MACE-MPA-0 (machine-learned potential) gives a 2D form of BiSb3S6 (+1.6% biaxial strain in its plane) (remark: doubtful: it relaxed to a cell whose proportions differ from the given one's by over 8%) an energy relative to the unstrained cell of 1.649 meV/atom and a mean in-plane stress, positive in tension of 0.557 N/m.